Calculated properties

Cd₂MgO₄Zn in Pmm2 by PET-MAD-S 1.6+D3(BJ) (machine-learned potential) => G_VRH 25.87 GPa, polycrystalline Young's modulus (Hill) 72.51 GPa, ν_VRH 0.401, isotropic aggregate V_P 5.232 km s⁻¹, v_t (polycrystal) 2.124 km s⁻¹, θ_D^el 299.2 K
In2Ga3Sb5 in I-4m2 by DFT (PBEsol) => G_VRH 25.23 GPa, polycrystalline Young's modulus (Hill) 64.27 GPa, elastic stiffness constant C11 84.43 GPa, elastic stiffness constant C12 21.57 GPa, elastic stiffness constant C13 35.67 GPa, elastic stiffness constant C33 71.46 GPa
Hg₂SeTe₃Zn₂ in P3m1 by MACE-MPA-0 (machine-learned potential) => G_VRH 16.33 GPa, polycrystalline Young's modulus (Hill) 43.25 GPa, elastic stiffness constant C11 63.90 GPa, elastic stiffness constant C12 33.65 GPa, elastic stiffness constant C13 24.82 GPa, elastic stiffness constant C33 73.88 GPa
CdS₅Sn₄ in I4 by DFT (PBEsol) => G_VRH 24.36 GPa, polycrystalline Young's modulus (Hill) 63.82 GPa, elastic stiffness constant C11 119.0 GPa, elastic stiffness constant C12 41.76 GPa, elastic stiffness constant C13 16.29 GPa, elastic stiffness constant C33 119.5 GPa
LaO₃Y in R-3 by DFT (r2SCAN) => G_VRH 49.32 GPa, polycrystalline Young's modulus (Hill) 130.9 GPa, elastic stiffness constant C11 231.6 GPa, elastic stiffness constant C12 124.6 GPa, elastic stiffness constant C13 84.38 GPa
AsPbTi₂Zr₂ in I4mm by MACE-MPA-0 (machine-learned potential) => G_VRH 53.13 GPa, polycrystalline Young's modulus (Hill) 139.4 GPa, elastic stiffness constant C11 150.6 GPa, elastic stiffness constant C12 104.6 GPa, elastic stiffness constant C13 103.2 GPa, elastic stiffness constant C33 200.0 GPa
GaIn₂P₃ in Imm2 by DFT (PBEsol) => G_VRH 37.63 GPa, polycrystalline Young's modulus (Hill) 96.07 GPa, ν_VRH 0.277, empirically predicted hardness H_V 5.683 GPa, isotropic aggregate V_P 5.136 km s⁻¹
K₂NaO₉Ta₃ in P-3m1 by MACE-MPA-0+D3(BJ) (machine-learned potential) => G_VRH 111.5 GPa, polycrystalline Young's modulus (Hill) 278.4 GPa, elastic stiffness constant C11 326.9 GPa, elastic stiffness constant C12 101.2 GPa, elastic stiffness constant C13 127.2 GPa, elastic stiffness constant C33 299.6 GPa
AlInTe₃ in Cc by PET-MAD-S 1.6 (machine-learned potential) => G_VRH 14.91 GPa, polycrystalline Young's modulus (Hill) 36.46 GPa, ν_VRH 0.222, isotropic aggregate V_P 2.888 km s⁻¹, v_t (polycrystal) 1.726 km s⁻¹, θ_D^el 174.2 K
As₄In₅P in I-4 by GFN1-xTB (tight binding) => G_VRH 15.85 GPa, polycrystalline Young's modulus (Hill) 43.41 GPa, elastic stiffness constant C11 72.76 GPa, elastic stiffness constant C12 44.54 GPa, elastic stiffness constant C13 48.61 GPa, elastic stiffness constant C33 69.50 GPa
GaInTi₆ in P-6m2 by MACE-MPA-0 (machine-learned potential) => G_VRH 21.04 GPa, polycrystalline Young's modulus (Hill) 59.61 GPa, elastic stiffness constant C11 141.4 GPa, elastic stiffness constant C12 135.5 GPa, elastic stiffness constant C13 76.22 GPa, elastic stiffness constant C33 216.3 GPa
Ba₂HfLaO₆ in C2/m by MACE-MPA-0 (machine-learned potential) => G_VRH 31.44 GPa, polycrystalline Young's modulus (Hill) 85.21 GPa, ν_VRH 0.355, isotropic aggregate V_P 4.572 km s⁻¹, v_t (polycrystal) 2.168 km s⁻¹, θ_D^el 282.0 K
AuNb₆Rh in Pm-3 by SevenNet-l3i5 (machine-learned potential) => G_VRH 44.57 GPa, polycrystalline Young's modulus (Hill) 124.4 GPa, elastic stiffness constant C11 292.0 GPa, elastic stiffness constant C12 152.7 GPa, elastic stiffness constant C44 32.79 GPa, ν_VRH 0.396
Ca₄O₅Sr in I4/m by DFT (PBEsol) => G_VRH 74.19 GPa, polycrystalline Young's modulus (Hill) 181.8 GPa, elastic stiffness constant C11 214.1 GPa, elastic stiffness constant C12 61.11 GPa, elastic stiffness constant C13 56.48 GPa
Al₈NP₇ in P-4m2 by PET-OMat-S (machine-learned potential) => G_VRH 48.52 GPa, polycrystalline Young's modulus (Hill) 123.0 GPa, elastic stiffness constant C11 165.2 GPa, elastic stiffness constant C12 34.95 GPa, elastic stiffness constant C13 66.51 GPa, elastic stiffness constant C33 128.8 GPa
AsIn₃PSb in P3m1 by DFT (PBEsol) => G_VRH 24.45 GPa, polycrystalline Young's modulus (Hill) 63.54 GPa, elastic stiffness constant C11 89.17 GPa, elastic stiffness constant C12 36.56 GPa, elastic stiffness constant C13 31.03 GPa, elastic stiffness constant C33 99.39 GPa
Ca2OTe in P4/nmm by DFT (PBEsol) => G_VRH 20.00 GPa, polycrystalline Young's modulus (Hill) 53.69 GPa, elastic stiffness constant C11 86.24 GPa, elastic stiffness constant C12 81.44 GPa, elastic stiffness constant C13 19.24 GPa
HgMg₃S₄ in Cmmm by PET-OMat-S (machine-learned potential) => G_VRH 25.15 GPa, polycrystalline Young's modulus (Hill) 67.66 GPa, ν_VRH 0.345, isotropic aggregate V_P 4.922 km s⁻¹, v_t (polycrystal) 2.393 km s⁻¹, θ_D^el 300.1 K
Pb₃SbY₄Zr₄ in I4mm by PET-MAD-S 1.6 (machine-learned potential) => G_VRH 36.39 GPa, polycrystalline Young's modulus (Hill) 91.70 GPa, frequency of the highest optical mode at Γ in the computed cell 203.0 cm⁻¹, E_mix (ref. YZrPb and YZrSb, both P4/nmm) 5.493 meV per atom, ν_VRH 0.260, isotropic aggregate V_P 3.850 km s⁻¹
Sb₃ScSe₄Te₂ in Pm by PET-OMat-S+D3(BJ) (machine-learned potential) => G_VRH 20.05 GPa, polycrystalline Young's modulus (Hill) 51.05 GPa, ν_VRH 0.273
Cs₃Li₃P₂ in R-3m by MACE-MPA-0 (machine-learned potential) => G_VRH 6.20 GPa, polycrystalline Young's modulus (Hill) 16.65 GPa, elastic stiffness constant C11 27.00 GPa, elastic stiffness constant C12 11.23 GPa, elastic stiffness constant C13 14.19 GPa, elastic stiffness constant C33 24.40 GPa
Cs₃F₆Ga in P-1 by PET-MAD-S 1.6+D3(BJ) (machine-learned potential) => G_VRH 6.16 GPa, polycrystalline Young's modulus (Hill) 17.53 GPa, frequency of the highest optical mode at Γ in the computed cell 523.8 cm⁻¹, ν_VRH 0.422, isotropic aggregate V_P 3.110 km s⁻¹, v_t (polycrystal) 1.140 km s⁻¹
MoPt₃Ru₃Ta in P-6m2 by PET-OMAD-S (machine-learned potential) => G_VRH 135.8 GPa, polycrystalline Young's modulus (Hill) 352.8 GPa, elastic stiffness constant C11 458.4 GPa, elastic stiffness constant C12 202.0 GPa, elastic stiffness constant C13 190.6 GPa, elastic stiffness constant C33 555.1 GPa
Al₄Au₅Ca₂Pt in Cmmm by PET-OMAD-S (machine-learned potential) => G_VRH 43.42 GPa, polycrystalline Young's modulus (Hill) 114.3 GPa, frequency of the highest optical mode at Γ in the computed cell 358.4 cm⁻¹, ν_VRH 0.316, isotropic aggregate V_P 4.002 km s⁻¹, v_t (polycrystal) 2.075 km s⁻¹